Simulation summary

bcc Mo symmetric tilt Σ9 (114)/[1-10] GB with Zr solute, most stable site, solute coverage of 1 atom per 0.84 nm²
functional: DFT-r2SCAN
solute-to-nearest-Mo distance for the Zr solute: 2.80 Å
net atomic charge of the Zr solute (Bader): 1.45 e
Hirshfeld magnetic moment on the Zr solute atom: 0.00 Bohr magnetons
V_Vor(Zr solute): 20.2 Å3